Calculated properties

## GdNiIn4Ge2 (R-3m)
MACE-MPA-0 (machine-learned potential) results
polycrystalline shear modulus in the Voigt-Reuss-Hill approximation: 30.24 GPa
aggregate Young's modulus Y (VRH): 78.08 GPa
elastic stiffness c11: 108.4 GPa
elastic stiffness c12: 44.31 GPa
elastic stiffness c13: 42.10 GPa
elastic stiffness c33: 88.93 GPa